Simulation summary

1. Cu (Fm-3m), Cd migration by the vacancy mechanism, on Cu's site, paired with a vacancy of Cu: r2SCAN meta-GGA Bader charge of Cd (at the transition state) 0.22 e, magnetic moment of Cd (at the transition state) 0 μB, relaxation volume (at the transition state) 6.0 Å³, shortest Cd-Cu distance (at the transition state) 2.55 Å
2. tungsten silicide (WSi₂) (I4/mmm, #139), cadmium diffusion by exchange with a vacancy, on Si's site, paired with a vacancy of Si: r2SCAN meta-GGA Bader charge of Cd (in the lowest state) 0.10 e, magnetic moment of Cd (in the lowest state) 0 μB, relaxation volume (in the lowest state) 6.2 Å³, shortest Cd-Si distance (in the lowest state) 2.57 Å, shortest Cd-W distance (in the lowest state) 2.66 Å
3. OsAl (Pm3̄m, #221), cadmium diffusion by exchange with a vacancy, on Al's site, paired with a vacancy of Al: r2SCAN meta-GGA Bader charge of Cd (at the transition state) -0.47 e, magnetic moment of Cd (at the transition state) 0.01 μB, relaxation volume (at the transition state) 9.6 Å³, shortest Cd-Al distance (at the transition state) 2.44 Å, shortest Cd-Os distance (at the transition state) 2.76 Å
4. copper dialuminide (CuAl₂) (I4/mcm, #140), aluminum-site cadmium: r2SCAN meta-GGA Bader charge of Cd -0.14 e, magnetic moment of Cd 0 μB, relaxation volume 6.0 Å³, shortest Cd-Cu distance 2.66 Å, shortest Cd-Al distance 2.79 Å
5. tungsten monocarbide (WC) (P6̄m2, #187), cadmium diffusion by exchange with a vacancy, on W's site, paired with a vacancy of W: r2SCAN meta-GGA Bader charge of Cd (in the lowest state) 0.71 e, magnetic moment of Cd (in the lowest state) 0 μB, relaxation volume (in the lowest state) 3.1 Å³, shortest Cd-C distance (in the lowest state) 2.27 Å, shortest Cd-W distance (in the lowest state) 2.94 Å
6. rhenium (Re) (P6₃/mmc, #194), cadmium at a substitutional site: r2SCAN meta-GGA Bader charge of Cd 0.03 e, magnetic moment of Cd 0 μB, relaxation volume 2.8 Å³, shortest Cd-Re distance 2.78 Å
7. titanium disilicide (TiSi₂) (Cmcm, #63), cadmium diffusion by exchange with a vacancy, on Si's site, paired with a vacancy of Si, axes a < c < b: r2SCAN meta-GGA Bader charge of Cd (at the transition state) -0.16 e, magnetic moment of Cd (at the transition state) 0 μB, relaxation volume (at the transition state) 3.5 Å³, shortest Cd-Si distance (at the transition state) 2.56 Å, shortest Cd-Ti distance (at the transition state) 2.75 Å
8. CoSi2 (Fm-3m), Cd migration by the vacancy mechanism, on Si's site, paired with a vacancy of Si: r2SCAN meta-GGA (remark: a structure wasn't relaxed in its final electronic state) Bader charge of Cd (in the lowest state) 0.36 e, magnetic moment of Cd (in the lowest state) 0 μB, relaxation volume (in the lowest state) -1.7 Å³, shortest Cd-Co distance (in the lowest state) 2.51 Å, shortest Cd-Si distance (in the lowest state) 2.70 Å
9. cubic gallium monophosphide, cadmium–oxygen defect pair (Cd_Ga–O_P), charge -2, atom: Cd with 1 O at 2.32 Å, 3 P at 2.57 to 2.72 Å and 1 Ga at 2.79 Å, part of the defect: r2SCAN meta-GGA Bader charge of Cd (ground state) 0.70 e
10. ditantalum carbide (Ta₂C) (P3̄m1, #164), cadmium diffusing interstitially: r2SCAN meta-GGA Bader charge of Cd (in the lowest state) -0.62 e, magnetic moment of Cd (in the lowest state) 0 μB, relaxation volume (in the lowest state) 20.4 Å³, shortest Cd-Ta distance (in the lowest state) 2.46 Å, shortest Cd-C distance (in the lowest state) 2.59 Å
11. ruthenium monoaluminide (RuAl) (Pm3̄m, #221), ruthenium-site cadmium: r2SCAN meta-GGA Bader charge of Cd -0.50 e, magnetic moment of Cd 0 μB, relaxation volume 6.3 Å³, shortest Cd-Al distance 2.74 Å, shortest Cd-Ru distance 2.93 Å